Calculated properties

At the DFT (r2SCAN) level, the Be_Si-Cl_C complex in 4H-silicon carbide (4H polytype, charge -1, on the Si site with 4 C at 1.88 to 1.89 Å and the C site with 4 Si at 1.88 to 1.90 Å, atom: Si with 3 C at 1.85 Å and 3 Si at 2.47 to 2.49 Å, 2.6 Å from the defect) shows a Si Bader charge q (ground state) of 1.90 e and a Si Bader charge variation ΔQ with respect to the perfect lattice of -0.84 e.
At the r2SCAN on r2SCAN+rVV10 geometries level, a Si atom (bonded to 3 Cl, and to N of the surface) of intact adsorbed Si2Cl6 on structurally distorted (100)-oriented cubic TaN with a bare surface (adsorption density 0.65 nm⁻²) (remark: the thin slab distorts; the surface is metastable, as it has a lower form; partly dissociated, with a bond stretched by over 18%) shows a ground-state QTAIM charge of Si of 1.43 e, a final-state partial charge on Si from Bader analysis, including the charge of the core hole of 1.05 e and a change in adsorbate Bader electron population from the ground state to the core-hole state (overestimates electron transfer) of 1.07.
At the r2SCAN on r2SCAN+rVV10 geometries level, a Si atom (in C3H9Si; bonded to 3 C, and to O of the surface) of reacted SiMe3Cl (split into C3H9Si (on O) and Cl (on Al)) on clean amorphous Al2O3 (adsorption density 0.90 nm⁻²) (remark: one small patch, and a learned potential made the glass; other products may be lower) shows a ground-state QTAIM charge of Si of 2.88 e, a final-state partial charge on Si from Bader analysis, including the charge of the core hole of 2.12 e and a change in adsorbate Bader electron population from the ground state to the core-hole state (overestimates electron transfer) of 0.21.
At the r2SCAN on r2SCAN+rVV10 geometries level, a surface Si atom (bonded to 3 Co and 2 Si, and to In of the adsorbate; level with the adsorbate-free surface's top heavy atom; one of 2 alike) beside reacted InMe3 (split into CH3In (on Co and Si), CH3 (on Co and Si) and CH3 (on Si)) on uncovered (111) face of CoSi2 with a terminal silicon–cobalt–silicon trilayer (adsorption density 0.91 nm⁻²) (remark: other products may be lower) shows a ground-state QTAIM charge of Si of 0.35 e and a final-state partial charge on Si from Bader analysis, including the charge of the core hole of -0.54 e.
At the r2SCAN on r2SCAN+rVV10 geometries level, a surface Si atom (bonded to 3 N, and to O of the adsorbate; 0.2 Å below the adsorbate-free surface's top heavy atom) beside intact adsorbed Ti(OiPr)4 on pristine β-Si3N4(0001) (adsorption density 0.67 nm⁻²) (remark: the surface is metastable, as it has a lower form) shows a ground-state QTAIM charge of Si of 3.08 e and a final-state partial charge on Si from Bader analysis, including the charge of the core hole of 3.04 e.
At the DFT (r2SCAN) level, the C_O-Li_i complex in alpha-quartz silicon dioxide (defect charge of -1) shows a Q_Si (Bader, single atom at r = 3.7 Å from the defect centre) of 3.11 e, a Q_Si (Bader, single atom at r = 4.0 Å from the defect centre) of 3.20 e, a Q_O (Bader, single atom at r = 4.0 Å from the defect centre) of -1.63 e, a ⟨q_Bader⟩ over 3 O atoms at 4.3 Å from the defect centre of -1.63 e, a Q_Si (Bader, single atom at r = 5.1 Å from the defect centre) of 3.23 e and a Q_O (Bader, single atom at r = 5.2 Å from the defect centre) of -1.63 e.
According to r2SCAN on r2SCAN+rVV10 geometries, a surface Si atom (bonded to O and 2 Si, and to O of the adsorbate; 1.5 Å below the adsorbate-free surface's top heavy atom) beside reacted SO2 (inserted into a surface Si-Si bond) on silicon (100) surface (2×1) whose dimers each carry one hydrogen atom and one OH group, with all the groups on the same side of the row (adsorption density 0.85 nm⁻²) (remark: the surface is metastable, as it has a lower form; other products may be lower) has a ground-state QTAIM charge of Si of 1.53 e and a final-state partial charge on Si from Bader analysis, including the charge of the core hole of 0.81 e.
According to DFT (r2SCAN), Hf on Y's site next to Si on Y's site in cubic Y2O3 [Ia-3] (charge 0, on the Y site with 6 O at 2.25 to 2.33 Å, atom: Si with 3 O at 1.70 to 1.71 Å and 3 Y at 2.91 to 3.02 Å, part of the defect) has a Si Bader charge q (ground state) of 1.84 e.